First-principles data

O_i in a-InGaZnO₄ (peroxide-type site, coordination in charge state 0: O_a (Ga 1.91 Å, In 2.63 Å), O_b (In 2.17 Å, In 2.24 Å), Fermi level: CBM, reference: ½O₂) was studied in DD-PBE0 (remark: a learned potential made the glass; not checked against measurements, and a related check on crystals missed; one site in one model), where its energy of formation for charge state 0 equals 0.75 eV.
The reaction O-SiH(NMe2)2* + H2O → O-SiH(NMe2)(OH)* + HNMe2 (co-reactant's ligand exchange; following O-H* + SiH(NMe2)3 → O-SiH(NMe2)2* + HNMe2; the grafted Si is bonded to one O of the surface) on hydroxylated α-cristobalite SiO₂(101) with 4.9 single silanols per nm² (surface supercell of 1.63 nm²) was studied in ωB97M-V//r2SCAN+rVV10 (remark: r2SCAN+rVV10 missed its lab check on barriers; a higher saddle may lie on the way), where its forward reaction barrier from the adsorbed state equals 0.92 eV and its relative energy of the transition state (zero = separated reactants) equals 0.22 eV.